Calculations on Mg2Cd2Se3S (space group P1, triclinic) with DFT-PBEsol yield a bulk modulus of 48 GPa.